{"formula": "Ti6AlSiC4", "sg": "#187", "case": "(0001) plane strained biaxially by +3%", "xc": "r²SCAN", "energy difference ΔE with respect to the unstrained lattice [meV atom⁻¹]": 26.54, "average in-plane normal stress (+ tensile, − compressive) [GPa]": 11.22}
{"formula": "BaCaHfTiO6", "sg": "I-4", "case": "-4.5% biaxial strain in the (001) plane", "xc": "PW91", "remark": "doubtful: it includes the strain energy of another functional's geometry", "energy difference ΔE with respect to the unstrained lattice [meV atom⁻¹]": 100.0}
{"formula": "HfTa2MoC4", "sg": "#160", "case": "-3% uniaxial strain parallel to [1-100]", "xc": "MACE-MPA-0 (machine-learned potential)", "energy difference ΔE with respect to the unstrained lattice [meV atom⁻¹]": 15.51, "uniaxial stress σ (positive in tension) [GPa]": -14.73}
{"formula": "Ba2NbZrO6", "sg": "#123", "case": "(100) plane strained biaxially by -4.5%", "xc": "SevenNet-0 (machine-learned potential)", "energy difference ΔE with respect to the unstrained lattice [meV atom⁻¹]": 67.64, "average in-plane normal stress (+ tensile, − compressive) [GPa]": -17.83}
{"formula": "Cd2Hg2SeTe3", "sg": "#8", "case": "sheared by +3.38% between the [100] and [010] axes", "xc": "PET-MAD-S 1.6+D3(BJ) (machine-learned potential)", "energy difference ΔE with respect to the unstrained lattice [meV atom⁻¹]": 1.220, "shear stress τ [GPa]": 0.358}
{"formula": "Hf4CN2", "sg": "#67", "case": "(001) plane strained biaxially by -0.8%", "xc": "SevenNet-0 (machine-learned potential)", "energy difference ΔE with respect to the unstrained lattice [meV atom⁻¹]": 1.721, "average in-plane normal stress (+ tensile, − compressive) [GPa]": -2.538}
{"formula": "Li2CdSiS4", "sg": "#82", "case": "-2% uniaxial strain parallel to [001]", "xc": "PBE+D3(BJ)", "energy difference ΔE with respect to the unstrained lattice [meV atom⁻¹]": 0.712, "uniaxial stress σ (positive in tension) [GPa]": -0.521}
{"formula": "SrPbTi2O6", "sg": "I-42m", "case": "+4.5% biaxial strain in the (001) plane, other dimensions held", "xc": "PBEsol", "energy difference ΔE with respect to the unstrained lattice [meV atom⁻¹]": 54.61, "average in-plane normal stress (+ tensile, − compressive) [GPa]": 15.05}
{"formula": "GaAlAsSb", "sg": "P3m1", "case": "-1.6% biaxial strain in the (0001) plane", "xc": "PBE", "energy difference ΔE with respect to the unstrained lattice [meV atom⁻¹]": 5.901, "average in-plane normal stress (+ tensile, − compressive) [GPa]": -2.217}
{"formula": "Cs2PbSnI6", "sg": "Pmc21", "case": "+0.75% biaxial strain in the (001) plane", "xc": "PET-OMAD-S+D3(BJ) (machine-learned potential)", "energy difference ΔE with respect to the unstrained lattice [meV atom⁻¹]": 0.309, "average in-plane normal stress (+ tensile, − compressive) [GPa]": 0.167}
{"formula": "Ge3Si2C3", "sg": "#6", "case": "(100) plane strained biaxially by +1.6%", "xc": "MACE-MPA-0 (machine-learned potential)", "energy difference ΔE with respect to the unstrained lattice [meV atom⁻¹]": 3.440, "average in-plane normal stress (+ tensile, − compressive) [GPa]": 2.436}
{"formula": "SnPbSi2Ge4", "sg": "#42", "case": "(001) plane strained biaxially by -1.5%", "xc": "PET-MAD-S 1.6 (machine-learned potential)", "energy difference ΔE with respect to the unstrained lattice [meV atom⁻¹]": 3.580, "average in-plane normal stress (+ tensile, − compressive) [GPa]": -1.491}